Relaxed structures from a DFT study of the reaction O-SiMe(NMe2)2* + H2O → O-SiMe(NMe2)(OH)* + HNMe2 (co-reactant's ligand exchange; following O-H* + SiMe(NMe2)3 → O-SiMe(NMe2)2* + HNMe2; the grafted Si is bonded to one O of the surface) on α-cristobalite SiO2(101) with 4.9 single silanols per nm²

They can include metastable forms, forms that only their symmetry keeps from distorting, and reference structures, such as a clean host or a free molecule. Many lattices were held, and may come from another functional. Learned potentials proposed many of the starting structures, and made any amorphous part.

A slab (5 C, 30 H, 2 N, 64 O and 33 Si atoms), relaxed in r2SCAN+rVV10 with the first 40 atoms held:
134
Lattice="12.8567 0 0 -2.0524 12.6918 0 0 0 25" pbc="T T F"
H 7.08 2.814 6
H 3.353 5.987 6
H -0.375 9.16 6
H 8.755 12.333 6
H 1.73 0.184 6.474
H 10.859 3.357 6.474
H 7.132 6.53 6.474
H 3.405 9.703 6.474
O 5.86 1.102 7.332
O 2.133 4.275 7.332
O 11.262 7.448 7.332
O 7.535 10.621 7.332
Si 6.589 2.542 7.355
Si 2.862 5.715 7.355
Si -0.866 8.888 7.355
Si 8.264 12.061 7.355
Si 2.254 0.295 7.843
O 9.267 0.518 7.774
Si 11.383 3.467 7.843
O 5.539 3.691 7.774
Si 7.656 6.64 7.843
O 1.812 6.864 7.774
Si 3.929 9.813 7.843
O 10.941 10.037 7.774
O 0 2.816 7.898
O 9.129 5.989 7.898
O 5.402 9.162 7.898
O 1.675 12.335 7.898
Si 5.232 0.017 8.345
O 2.383 1.84 8.29
Si 1.505 3.19 8.345
O 11.512 5.013 8.29
Si 10.634 6.363 8.345
O 7.785 8.186 8.29
Si 6.907 9.536 8.345
O 4.058 11.358 8.29
O 7.806 2.577 8.414
O 4.078 5.75 8.414
O 0.351 8.923 8.414
O 9.481 12.096 8.414
Si 10.777 11.238 8.85
Si 9.107 1.721 8.85
O 10.409 2.677 8.865
Si 5.377 4.889 8.854
O 6.679 5.847 8.866
Si 1.651 8.069 8.861
O 2.958 9.018 8.865
O -0.773 12.19 8.867
O 5.28 0.655 9.821
O 1.534 3.826 9.827
O 10.666 7.006 9.822
O 6.909 10.153 9.837
O 5.18 4.292 10.344
O 10.531 10.672 10.342
O 8.925 1.155 10.352
O 1.456 7.547 10.382
Si 4.587 0.379 11.246
O 0.064 2.159 11.229
O 9.16 5.356 11.208
Si 9.971 6.76 11.25
O 1.766 11.646 11.186
Si 0.863 3.57 11.267
O 5.465 8.524 11.322
Si 6.255 9.938 11.296
O 3.545 1.58 11.545
O -0.145 4.787 11.602
O 8.964 7.977 11.576
O 5.26 11.168 11.617
Si 9.391 1.388 11.885
Si 5.635 4.497 11.886
Si 1.904 7.741 11.932
Si 11.044 10.865 11.864
O -0.339 10.241 12.017
O 7.119 3.914 12.143
O 10.853 0.765 12.157
O 3.369 7.116 12.176
O 9.519 2.958 12.251
O 5.724 6.063 12.252
O -1.687 12.427 12.264
O 5.726 0.417 12.395
Si 12.406 1.124 12.375
O 2.016 3.557 12.404
Si 8.661 4.321 12.359
O 11.118 6.751 12.391
Si 4.924 7.456 12.424
O 2.006 9.292 12.387
O 7.433 9.961 12.408
Si 1.176 10.685 12.365
Si 3.335 2.669 12.726
Si -0.405 5.905 12.746
Si 8.747 9.08 12.744
O 8.321 0.637 12.832
O 4.599 3.677 12.828
O 10.02 10.076 12.841
Si 5.026 12.293 12.758
O 0.843 6.927 12.851
O 1.261 11.525 13.743
O -0.205 1.816 13.834
O 8.893 5.03 13.814
O 5.132 8.043 13.923
H 3.165 0.899 14.057
O 3.036 1.864 14.115
H 9.805 4.996 14.141
H 0.709 1.781 14.154
O -0.752 5.166 14.159
H 8.688 7.397 14.219
H 6.036 8.242 14.2
O 8.432 8.326 14.153
O 4.84 11.566 14.177
H -0.416 4.269 14.276
H 1.929 11.319 14.491
H 3.455 9.178 15.179
H 6.88 10.613 15.153
H 5.431 1.37 15.503
H 1.725 9.224 15.572
Si 4.337 11.774 15.719
H 7.171 1.384 15.808
C 2.717 9.575 15.878
N 2.745 11.045 15.872
C 6.231 0.893 16.079
C 6.756 10.438 16.222
H 6.85 9.358 16.402
H 0.753 11.273 16.506
N 5.468 10.929 16.669
H 7.585 10.933 16.749
H 3.828 -0.001 16.773
C 1.756 11.6 16.8
H 2.932 9.172 16.877
H 6.051 1.096 17.139
H 1.927 11.27 17.835
C 5.226 10.717 18.08
H 5.26 9.648 18.335
H 4.24 11.095 18.368
H 5.973 11.231 18.704

A slab (5 C, 30 H, 2 N, 64 O and 33 Si atoms), relaxed in r2SCAN+rVV10 with the first 40 atoms held:
134
Lattice="12.8567 0 0 -2.0524 12.6918 0 0 0 25" pbc="T T F"
H 7.08 2.814 6
H 3.353 5.987 6
H -0.375 9.16 6
H 8.755 12.333 6
H 1.73 0.184 6.474
H 10.859 3.357 6.474
H 7.132 6.53 6.474
H 3.405 9.703 6.474
O 5.86 1.102 7.332
O 2.133 4.275 7.332
O 11.262 7.448 7.332
O 7.535 10.621 7.332
Si 6.589 2.542 7.355
Si 2.862 5.715 7.355
Si -0.866 8.888 7.355
Si 8.264 12.061 7.355
Si 2.254 0.295 7.843
O 9.267 0.518 7.774
Si 11.383 3.467 7.843
O 5.539 3.691 7.774
Si 7.656 6.64 7.843
O 1.812 6.864 7.774
Si 3.929 9.813 7.843
O 10.941 10.037 7.774
O 0 2.816 7.898
O 9.129 5.989 7.898
O 5.402 9.162 7.898
O 1.675 12.335 7.898
Si 5.232 0.017 8.345
O 2.383 1.84 8.29
Si 1.505 3.19 8.345
O 11.512 5.013 8.29
Si 10.634 6.363 8.345
O 7.785 8.186 8.29
Si 6.907 9.536 8.345
O 4.058 11.358 8.29
O 7.806 2.577 8.414
O 4.078 5.75 8.414
O 0.351 8.923 8.414
O 9.481 12.096 8.414
Si 10.777 11.238 8.848
Si 9.11 1.721 8.852
O 10.409 2.68 8.865
Si 5.377 4.891 8.86
O 6.681 5.846 8.866
Si 1.651 8.065 8.853
O 2.954 9.021 8.867
O -0.773 12.189 8.868
O 5.23 0.629 9.846
O 1.52 3.864 9.802
O 10.668 7.009 9.821
O 6.942 10.17 9.824
O 10.536 10.661 10.337
O 8.951 1.155 10.357
O 5.181 4.327 10.365
O 1.454 7.492 10.353
O 0.137 2.151 11.224
Si 0.873 3.598 11.246
O 9.187 5.343 11.208
O 5.459 8.506 11.222
Si 4.6 0.4 11.319
Si 9.98 6.755 11.251
Si 6.255 9.92 11.256
O 1.731 11.688 11.306
O -0.187 4.771 11.589
O 8.959 7.96 11.579
O 5.249 11.139 11.573
O 3.599 1.613 11.688
Si 9.423 1.381 11.892
Si 5.65 4.53 11.906
Si 1.912 7.693 11.894
Si 11.032 10.851 11.863
O -0.363 10.195 12.049
O 7.131 3.932 12.142
O 3.389 7.098 12.147
O 10.902 0.796 12.166
O 9.518 2.949 12.272
O 2.057 3.673 12.333
O 5.765 6.099 12.285
O 2.014 9.255 12.294
O -1.669 12.409 12.258
O 5.779 0.382 12.43
Si 12.463 1.132 12.377
Si 8.675 4.32 12.365
O 11.128 6.764 12.393
Si 4.936 7.48 12.371
O 7.403 9.925 12.397
Si 1.158 10.623 12.381
Si -0.408 5.893 12.738
Si 8.726 9.065 12.742
O 8.367 0.592 12.82
Si 3.323 2.768 12.801
O 0.863 6.89 12.832
O 9.988 10.075 12.832
Si 5.079 12.242 12.754
O 4.622 3.742 12.875
O -0.102 1.817 13.829
O 8.907 5.04 13.815
O 5.15 8.198 13.824
O 1.311 11.277 13.842
H 0.846 1.915 14.053
O 2.825 2.171 14.206
H 9.815 4.993 14.15
O -0.754 5.164 14.156
H 8.687 7.394 14.23
H 6.061 8.202 14.155
O 8.407 8.316 14.153
H 4.882 10.537 14.187
O 4.974 11.498 14.19
H -0.396 4.278 14.292
H 3.142 1.36 14.749
H 2.827 9.452 14.688
H -1.396 10.408 15.021
H -1.515 12.171 15.071
Si 0.812 11.377 15.397
H 3.336 12.561 15.382
C -1.03 11.304 15.53
C 2.679 9.303 15.756
N 3.389 0.282 15.929
H 2.492 8.232 15.919
H 5.128 1.461 16.12
C 4.836 0.405 16.154
N 1.566 10.098 16.236
H 3.617 9.558 16.274
H -1.371 11.245 16.567
H 1.565 0.902 16.797
C 2.637 0.948 16.997
H 2.927 2.003 17.039
H 3.076 12.689 17.132
C 1.302 9.907 17.648
H 1.06 8.858 17.865
H 2.832 0.503 17.983
H 0.454 10.516 17.975
H 2.17 10.182 18.268

A slab (5 C, 30 H, 2 N, 64 O and 33 Si atoms), relaxed in r2SCAN+rVV10 with the first 40 atoms held:
134
Lattice="12.8567 0 0 -2.0524 12.6918 0 0 0 25" pbc="T T F"
H 7.08 2.814 6
H 3.353 5.987 6
H -0.375 9.16 6
H 8.755 12.333 6
H 1.73 0.184 6.474
H 10.859 3.357 6.474
H 7.132 6.53 6.474
H 3.405 9.703 6.474
O 5.86 1.102 7.332
O 2.133 4.275 7.332
O 11.262 7.448 7.332
O 7.535 10.621 7.332
Si 6.589 2.542 7.355
Si 2.862 5.715 7.355
Si -0.866 8.888 7.355
Si 8.264 12.061 7.355
Si 2.254 0.294 7.843
O 9.266 0.518 7.774
Si 11.383 3.467 7.843
O 5.539 3.691 7.774
Si 7.656 6.64 7.843
O 1.812 6.864 7.774
Si 3.929 9.813 7.843
O 10.942 10.037 7.774
O 0 2.816 7.898
O 9.129 5.989 7.898
O 5.402 9.162 7.898
O 1.675 12.335 7.898
Si 5.232 0.017 8.345
O 2.383 1.84 8.29
Si 1.505 3.19 8.345
O 11.512 5.013 8.29
Si 10.634 6.363 8.345
O 7.785 8.186 8.29
Si 6.907 9.536 8.345
O 4.058 11.358 8.29
O 7.806 2.577 8.414
O 4.078 5.75 8.414
O 0.351 8.923 8.414
O 9.48 12.096 8.414
Si 9.107 1.721 8.85
O 10.409 2.677 8.866
Si 5.377 4.889 8.855
O 6.679 5.847 8.867
Si 1.651 8.069 8.862
O 2.958 9.018 8.865
Si 10.776 11.238 8.851
O -0.774 12.19 8.868
O 5.278 0.657 9.82
O 1.533 3.827 9.827
O 10.663 7.005 9.823
O 6.911 10.155 9.836
O 5.18 4.29 10.345
O 10.531 10.673 10.343
O 8.925 1.154 10.351
O 1.458 7.548 10.383
Si 4.584 0.382 11.244
O 0.062 2.16 11.229
O 9.158 5.358 11.212
O 1.765 11.648 11.19
Si 0.861 3.572 11.266
Si 9.969 6.761 11.252
O 5.465 8.525 11.32
Si 6.254 9.94 11.293
O 3.541 1.582 11.542
O -0.148 4.788 11.601
O 8.963 7.978 11.58
O 5.258 11.171 11.609
Si 9.392 1.389 11.883
Si 5.634 4.495 11.887
Si 1.905 7.742 11.934
Si 11.044 10.866 11.866
O -0.339 10.242 12.021
O 7.118 3.912 12.146
O 10.853 0.764 12.158
O 5.724 6.062 12.25
O 3.371 7.119 12.181
O 9.519 2.958 12.25
O -1.686 12.429 12.265
O 5.725 0.424 12.39
Si 12.407 1.125 12.375
O 2.013 3.559 12.404
Si 8.66 4.32 12.361
O 11.118 6.752 12.392
Si 4.927 7.457 12.424
O 2.006 9.293 12.389
O 7.431 9.966 12.406
Si 1.176 10.686 12.369
Si 3.332 2.67 12.725
Si -0.405 5.906 12.746
Si 8.744 9.085 12.745
Si 5.024 12.296 12.749
O 8.321 0.637 12.829
O 4.597 3.677 12.828
O 10.018 10.078 12.842
O 0.844 6.926 12.851
O 1.263 11.525 13.748
O -0.205 1.817 13.835
O 8.892 5.024 13.819
O 5.145 8.043 13.921
H 3.158 0.898 14.053
O 3.03 1.862 14.111
H 9.804 4.993 14.144
H 0.709 1.781 14.155
O -0.751 5.167 14.159
H 8.69 7.412 14.232
H 6.053 8.235 14.194
O 8.422 8.337 14.156
O 4.835 11.568 14.166
H -0.414 4.27 14.277
H 1.932 11.317 14.497
H 3.523 9.209 15.178
H 6.887 10.679 15.154
H 5.336 1.379 15.421
H 1.798 9.197 15.593
H 7.08 1.464 15.696
Si 4.329 11.826 15.7
C 2.781 9.585 15.885
N 2.758 11.055 15.869
C 6.162 0.949 15.998
C 6.771 10.54 16.229
H 6.858 9.465 16.443
H 0.769 11.229 16.526
H 7.608 11.045 16.733
N 5.494 11.059 16.674
C 1.766 11.585 16.808
H 1.755 12.676 16.781
H 3.022 9.196 16.883
H 5.992 1.182 17.053
H 1.957 11.259 17.841
C 5.269 10.91 18.095
H 5.287 9.853 18.397
H 4.295 11.32 18.38
H 6.034 11.437 18.685

A slab (5 C, 30 H, 2 N, 64 O and 33 Si atoms), relaxed in r2SCAN+rVV10 with the first 40 atoms held:
134
Lattice="12.8567 0 0 -2.0524 12.6918 0 0 0 25" pbc="T T F"
H 7.08 2.814 6
H 3.353 5.987 6
H -0.375 9.16 6
H 8.755 12.333 6
H 1.73 0.184 6.474
H 10.859 3.357 6.474
H 7.132 6.53 6.474
H 3.405 9.703 6.474
O 5.86 1.102 7.332
O 2.133 4.275 7.332
O 11.262 7.448 7.332
O 7.535 10.621 7.332
Si 6.589 2.542 7.355
Si 2.862 5.715 7.355
Si -0.866 8.888 7.355
Si 8.264 12.061 7.355
Si 2.254 0.295 7.843
O 9.267 0.518 7.774
Si 11.383 3.467 7.843
O 5.539 3.691 7.774
Si 7.656 6.64 7.843
O 1.812 6.864 7.774
Si 3.929 9.813 7.843
O 10.941 10.037 7.774
O 0 2.816 7.898
O 9.129 5.989 7.898
O 5.402 9.162 7.898
O 1.675 12.335 7.898
Si 5.232 0.017 8.345
O 2.383 1.84 8.29
Si 1.505 3.19 8.345
O 11.512 5.013 8.29
Si 10.634 6.363 8.345
O 7.785 8.186 8.29
Si 6.907 9.536 8.345
O 4.058 11.358 8.29
O 7.806 2.577 8.414
O 4.078 5.75 8.414
O 0.351 8.923 8.414
O 9.481 12.096 8.414
Si 9.107 1.722 8.848
O 10.409 2.677 8.865
Si 5.377 4.889 8.855
O 6.679 5.847 8.867
Si 1.651 8.069 8.862
O 2.959 9.017 8.865
Si 10.776 11.238 8.85
O -0.773 12.189 8.867
O 5.284 0.652 9.823
O 1.536 3.828 9.826
O 10.665 7.006 9.822
O 6.907 10.152 9.838
O 8.926 1.152 10.349
O 5.18 4.289 10.344
O 10.53 10.673 10.342
O 1.454 7.551 10.384
Si 4.591 0.372 11.248
O 0.069 2.155 11.224
O 9.157 5.358 11.207
O 1.775 11.637 11.188
Si 0.865 3.567 11.265
Si 9.971 6.759 11.251
O 5.47 8.519 11.324
Si 6.258 9.934 11.298
O 3.547 1.572 11.544
O -0.145 4.781 11.602
O 8.966 7.976 11.583
O 5.262 11.162 11.627
Si 9.397 1.391 11.879
Si 5.635 4.491 11.886
Si 1.902 7.741 11.934
Si 11.047 10.863 11.864
O -0.337 10.239 12.013
O 7.121 3.909 12.143
O 10.857 0.764 12.152
O 9.526 2.96 12.243
O 3.369 7.116 12.172
O 5.722 6.057 12.254
O -1.683 12.426 12.265
O 5.73 0.412 12.399
Si 12.41 1.122 12.371
O 2.02 3.553 12.401
Si 8.662 4.32 12.356
O 11.119 6.746 12.391
Si 4.924 7.45 12.423
O 2.004 9.289 12.399
O 7.437 9.962 12.409
Si 1.176 10.684 12.371
Si 3.336 2.661 12.724
Si -0.404 5.9 12.746
Si 8.75 9.082 12.749
O 8.325 0.644 12.826
O 4.602 3.668 12.828
O 10.024 10.075 12.843
Si 5.035 12.295 12.76
O 0.844 6.921 12.851
O 1.25 11.532 13.744
O -0.203 1.82 13.829
O 8.894 5.023 13.814
O 5.132 8.036 13.923
H 3.15 0.887 14.046
O 3.035 1.854 14.111
H 9.807 4.99 14.139
H 0.71 1.781 14.152
O -0.751 5.159 14.158
H 8.697 7.409 14.237
H 6.04 8.208 14.207
O 8.428 8.334 14.16
O 4.866 11.584 14.191
H -0.423 4.258 14.27
H 1.932 11.357 14.499
H 3.513 9.278 15.163
H 6.711 10.35 15.226
H 5.386 1.439 15.407
H 1.804 9.264 15.632
H 7.131 1.511 15.683
Si 4.351 11.886 15.712
N 2.759 11.134 15.845
C 2.792 9.664 15.887
C 6.207 1.013 15.992
C 6.571 10.277 16.305
H 6.364 9.225 16.557
H 0.796 11.294 16.578
N 5.5 11.154 16.735
H 3.821 0.069 16.755
H 7.518 10.552 16.788
C 1.798 11.671 16.812
H 3.067 9.294 16.884
H 6.036 1.267 17.042
H 2.036 11.377 17.844
C 5.293 11.153 18.169
H 4.491 11.844 18.448
H 5.021 10.154 18.546
H 6.201 11.471 18.699

A slab (5 C, 32 H, 2 N, 65 O and 33 Si atoms), relaxed in r2SCAN+rVV10 with the first 40 atoms held:
137
Lattice="12.8567 0 0 -2.0524 12.6918 0 0 0 25" pbc="T T F"
H 7.08 2.814 6
H 3.353 5.987 6
H -0.375 9.16 6
H 8.755 12.333 6
H 1.73 0.184 6.474
H 10.859 3.357 6.474
H 7.132 6.53 6.474
H 3.405 9.703 6.474
O 5.86 1.102 7.332
O 2.133 4.275 7.332
O 11.262 7.448 7.332
O 7.535 10.621 7.332
Si 6.589 2.542 7.355
Si 2.862 5.715 7.355
Si -0.866 8.888 7.355
Si 8.264 12.061 7.355
Si 2.254 0.295 7.843
O 9.267 0.518 7.774
Si 11.383 3.467 7.843
O 5.539 3.691 7.774
Si 7.656 6.64 7.843
O 1.812 6.864 7.774
Si 3.929 9.813 7.843
O 10.941 10.037 7.774
O 0 2.816 7.898
O 9.129 5.989 7.898
O 5.402 9.162 7.898
O 1.675 12.335 7.898
Si 5.232 0.017 8.345
O 2.383 1.84 8.29
Si 1.505 3.19 8.345
O 11.512 5.013 8.29
Si 10.634 6.363 8.345
O 7.785 8.186 8.29
Si 6.907 9.536 8.345
O 4.058 11.358 8.29
O 7.806 2.577 8.414
O 4.078 5.75 8.414
O 0.351 8.923 8.414
O 9.481 12.096 8.414
Si 9.109 1.721 8.857
O 10.409 2.677 8.866
Si 5.376 4.889 8.851
O 6.679 5.846 8.865
Si 1.651 8.064 8.853
O 2.951 9.024 8.865
Si 10.781 11.239 8.851
O -0.772 12.194 8.866
O 5.201 0.654 9.837
O 1.506 3.891 9.785
O 10.698 7.01 9.814
O 6.917 10.152 9.844
O 5.185 4.272 10.333
O 1.467 7.481 10.35
O 10.58 10.674 10.349
O 8.944 1.164 10.37
O 0.141 2.183 11.222
Si 0.848 3.642 11.224
O 9.199 5.367 11.206
Si 9.998 6.778 11.239
Si 4.591 0.459 11.32
O 5.426 8.573 11.335
Si 6.287 9.938 11.315
O 1.769 11.727 11.373
O 8.987 8.004 11.511
O -0.219 4.805 11.565
O 3.581 1.656 11.725
O 5.318 11.185 11.668
Si 9.445 1.402 11.896
Si 5.68 4.53 11.855
Si 1.953 7.668 11.884
Si 11.085 10.884 11.874
O 7.15 3.906 12.104
O 5.82 6.103 12.148
O 3.416 7.042 12.13
O -0.306 10.243 12.077
O 10.92 0.804 12.152
O 9.549 2.972 12.263
O 2.048 3.766 12.287
Si 8.683 4.332 12.348
O 2.069 9.236 12.272
O -1.633 12.449 12.253
O 5.817 0.499 12.388
Si 12.479 1.157 12.376
O 11.136 6.8 12.388
Si 4.964 7.448 12.412
O 7.455 9.9 12.437
Si 1.229 10.608 12.417
Si -0.408 5.919 12.731
Si 8.812 9.057 12.733
Si 3.303 2.877 12.775
O 0.88 6.895 12.827
O 10.032 10.116 12.831
Si 5.079 12.326 12.783
O 8.407 0.627 12.873
O 4.64 3.791 12.853
O -0.121 1.859 13.824
O 8.867 5.051 13.804
O 5.207 7.884 13.93
O 1.407 11.185 13.927
H 0.812 1.918 14.105
H 9.775 5.071 14.143
O -0.755 5.183 14.144
H 8.544 7.289 14.075
O 8.725 8.237 14.129
O 2.786 2.357 14.215
O 4.77 11.683 14.224
H -0.407 4.292 14.274
H 5.566 8.695 14.383
H 5.277 0.888 14.609
H 2.072 10.764 14.556
H 2.019 12.643 14.648
H 3.413 1.777 14.723
H 3.416 8.421 14.913
H 7.257 11.174 14.872
O 4.502 0.682 15.147
H 1.705 8.744 15.264
C 2.73 8.846 15.642
H 7.972 9.709 15.561
C 7.205 10.469 15.705
Si 4.598 11.005 15.705
N 5.879 9.821 15.757
N 3.024 10.265 15.894
H 2.792 8.259 16.568
H 7.423 11.009 16.638
H 6.62 8.08 16.664
H 1.114 10.55 16.723
H 7.878 0.105 16.813
H 4.893 8.347 16.91
C 5.86 8.845 16.851
H 6.145 0.386 16.989
C 2.159 10.757 16.979
C 4.864 12.308 16.995
H 2.266 11.832 17.108
H 6.082 9.31 17.823
H 2.381 10.252 17.928
H 4.901 11.868 17.997

A slab (5 C, 32 H, 2 N, 65 O and 33 Si atoms), relaxed in r2SCAN+rVV10 with the first 40 atoms held:
137
Lattice="12.8567 0 0 -2.0524 12.6918 0 0 0 25" pbc="T T F"
H 7.08 2.814 6
H 3.353 5.987 6
H -0.375 9.16 6
H 8.755 12.333 6
H 1.73 0.184 6.474
H 10.859 3.357 6.474
H 7.132 6.53 6.474
H 3.405 9.703 6.474
O 5.86 1.102 7.332
O 2.133 4.275 7.332
O 11.262 7.448 7.332
O 7.535 10.621 7.332
Si 6.589 2.542 7.355
Si 2.862 5.715 7.355
Si -0.866 8.888 7.355
Si 8.264 12.061 7.355
Si 2.254 0.295 7.843
O 9.267 0.518 7.774
Si 11.383 3.467 7.843
O 5.539 3.691 7.774
Si 7.656 6.64 7.843
O 1.812 6.864 7.774
Si 3.929 9.813 7.843
O 10.941 10.037 7.774
O 0 2.816 7.898
O 9.129 5.989 7.898
O 5.402 9.162 7.898
O 1.675 12.335 7.898
Si 5.232 0.017 8.345
O 2.383 1.84 8.29
Si 1.505 3.19 8.345
O 11.512 5.013 8.29
Si 10.634 6.363 8.345
O 7.785 8.186 8.29
Si 6.907 9.536 8.345
O 4.058 11.358 8.29
O 7.806 2.577 8.414
O 4.078 5.75 8.414
O 0.351 8.923 8.414
O 9.481 12.096 8.414
Si 9.11 1.722 8.85
O 10.409 2.68 8.866
Si 5.377 4.889 8.85
O 6.678 5.848 8.865
Si 1.65 8.063 8.855
O 2.953 9.02 8.864
Si 10.782 11.237 8.857
O -0.774 12.195 8.864
O 1.504 3.905 9.776
O 10.695 7.009 9.817
O 6.908 10.181 9.832
O 5.197 0.631 9.851
O 5.2 4.261 10.331
O 1.466 7.466 10.345
O 8.952 1.156 10.358
O 10.583 10.677 10.357
O 0.184 2.174 11.22
Si 0.856 3.648 11.218
O 9.17 5.39 11.209
Si 9.993 6.786 11.24
Si 4.59 0.444 11.342
O 5.424 8.573 11.268
Si 6.263 9.955 11.292
O 1.771 11.726 11.448
O 8.993 8.017 11.523
O -0.235 4.791 11.56
O 3.609 1.674 11.74
O 5.293 11.189 11.683
Si 9.474 1.414 11.871
Si 5.687 4.528 11.853
Si 1.933 7.682 11.883
Si -1.75 10.87 11.885
O 10.945 0.819 12.132
O 7.155 3.913 12.139
O 5.833 6.113 12.106
O 3.405 7.05 12.134
O -0.299 10.221 12.087
O 9.57 2.987 12.221
O 2.063 3.805 12.267
Si 8.695 4.336 12.349
Si 4.952 7.444 12.335
O 2.061 9.234 12.264
O -1.626 12.437 12.268
O 5.837 0.511 12.406
Si 12.506 1.154 12.373
O 11.121 6.788 12.402
O 7.437 9.937 12.408
Si 1.226 10.612 12.532
Si -0.414 5.906 12.726
Si 8.782 9.09 12.718
Si 3.3 2.9 12.774
O 0.873 6.879 12.82
O 10.029 10.107 12.838
Si 5.112 12.351 12.785
O 8.435 0.652 12.853
O 4.638 3.821 12.86
O -0.103 1.872 13.815
O 8.93 5.022 13.816
O 5.222 7.981 13.849
O 1.4 11.1 14.025
H 0.834 1.951 14.085
H 9.848 4.99 14.128
O -0.76 5.158 14.136
H 8.789 7.365 14.149
H 6.154 8.047 14.103
O 8.483 8.281 14.105
H 5.023 0.793 14.185
O 2.76 2.386 14.208
H -0.414 4.262 14.248
O 4.907 11.707 14.258
H 1.842 12.424 14.438
H 3.337 1.674 14.625
O 4.372 0.554 14.861
H 6.722 10.064 14.87
H 2.463 10.87 15.114
H 3.98 8.992 15.218
H 6.844 1.444 15.891
C 6.797 9.936 15.948
Si 4.65 11.721 15.858
H 2.381 8.752 15.954
C 3.335 9.276 16.049
N 3.07 10.739 16.007
H 6.593 8.883 16.194
H 7.832 10.148 16.24
N 5.883 10.837 16.621
C 6.598 0.698 16.654
H 5.621 0.97 17.047
H 3.814 9.009 16.992
H 1.899 12.174 17.013
H 1.299 10.506 17.114
C 2.191 11.133 17.134
H 7.349 0.787 17.442
C 5.982 10.772 18.065
H 2.712 10.992 18.084
H 5.746 9.765 18.443
H 7 11.017 18.399
H 5.296 11.476 18.543

A slab (5 C, 32 H, 2 N, 65 O and 33 Si atoms), relaxed in r2SCAN+rVV10 with the first 40 atoms held:
137
Lattice="12.8567 0 0 -2.0524 12.6918 0 0 0 25" pbc="T T F"
H 7.08 2.814 6
H 3.353 5.987 6
H -0.375 9.16 6
H 8.755 12.333 6
H 1.73 0.184 6.474
H 10.859 3.357 6.474
H 7.132 6.53 6.474
H 3.405 9.703 6.474
O 5.86 1.102 7.332
O 2.133 4.275 7.332
O 11.262 7.448 7.332
O 7.535 10.621 7.332
Si 6.589 2.542 7.355
Si 2.862 5.715 7.355
Si -0.866 8.888 7.355
Si 8.264 12.061 7.355
Si 2.254 0.295 7.843
O 9.267 0.518 7.774
Si 11.383 3.467 7.843
O 5.539 3.691 7.774
Si 7.656 6.64 7.843
O 1.812 6.864 7.774
Si 3.929 9.813 7.843
O 10.941 10.037 7.774
O 0 2.816 7.898
O 9.129 5.989 7.898
O 5.402 9.162 7.898
O 1.675 12.335 7.898
Si 5.232 0.017 8.345
O 2.383 1.84 8.29
Si 1.505 3.19 8.345
O 11.512 5.013 8.29
Si 10.634 6.363 8.345
O 7.785 8.186 8.29
Si 6.907 9.536 8.345
O 4.058 11.358 8.29
O 7.806 2.577 8.414
O 4.078 5.75 8.414
O 0.351 8.923 8.414
O 9.481 12.096 8.414
Si 9.111 1.722 8.85
O 10.409 2.68 8.866
Si 5.377 4.889 8.85
O 6.678 5.848 8.865
Si 1.65 8.063 8.855
O 2.953 9.02 8.864
Si 10.782 11.238 8.857
O -0.774 12.195 8.865
O 1.503 3.905 9.776
O 10.693 7.009 9.817
O 6.909 10.178 9.832
O 5.195 0.63 9.852
O 5.201 4.26 10.331
O 1.466 7.467 10.345
O 8.953 1.156 10.358
O 10.584 10.677 10.358
O 0.178 2.178 11.22
Si 0.852 3.651 11.217
O 9.164 5.396 11.212
Si 9.99 6.79 11.241
Si 4.587 0.447 11.342
O 5.419 8.579 11.275
Si 6.262 9.96 11.293
O 8.993 8.024 11.524
O 1.768 11.729 11.451
O -0.237 4.796 11.557
O 3.607 1.678 11.738
O 5.295 11.198 11.676
Si 9.473 1.419 11.872
Si 5.686 4.53 11.853
Si 1.932 7.685 11.884
Si -1.751 10.873 11.885
O 10.943 0.821 12.137
O 7.153 3.915 12.143
O 5.832 6.116 12.1
O 3.403 7.052 12.136
O -0.301 10.223 12.091
O 9.571 2.992 12.217
O 2.059 3.807 12.268
Si 4.95 7.445 12.337
O 2.06 9.237 12.265
O -1.627 12.441 12.266
O 5.834 0.515 12.407
Si 12.504 1.157 12.374
Si 8.693 4.339 12.351
O 11.118 6.791 12.403
O 7.434 9.942 12.411
Si 1.225 10.614 12.536
Si -0.416 5.91 12.725
Si 8.78 9.095 12.719
Si 3.297 2.904 12.773
O 0.87 6.883 12.82
O 10.028 10.112 12.84
Si 5.112 12.357 12.781
O 8.431 0.661 12.854
O 4.634 3.825 12.859
O -0.102 1.874 13.817
O 8.93 5.02 13.82
O 5.222 7.973 13.854
O 1.399 11.102 14.028
H 0.836 1.953 14.084
H 9.849 4.987 14.13
O -0.76 5.161 14.135
H 6.154 8.029 14.109
O 8.48 8.286 14.106
H 5.017 0.794 14.182
O 2.759 2.391 14.208
H -0.409 4.267 14.249
H 8.796 7.374 14.154
O 4.908 11.707 14.251
H 1.839 12.43 14.445
H 3.336 1.681 14.628
O 4.371 0.559 14.863
H 6.693 10.032 14.879
H 2.471 10.882 15.119
H 3.985 9.008 15.219
H 6.718 1.479 15.846
Si 4.66 11.739 15.852
H 2.395 8.768 15.973
C 6.787 9.935 15.959
N 3.08 10.756 16.009
C 3.349 9.294 16.055
H 6.58 8.891 16.24
H 7.83 10.147 16.224
C 6.612 0.725 16.631
N 5.893 10.863 16.621
H 3.839 9.033 16.995
H 1.913 12.192 17.019
H 5.679 0.945 17.148
H 1.314 10.523 17.125
C 2.206 11.151 17.139
H 7.448 0.857 17.322
C 6.022 10.849 18.065
H 2.732 11.012 18.087
H 7.048 11.101 18.368
H 5.788 9.859 18.484
H 5.349 11.575 18.53
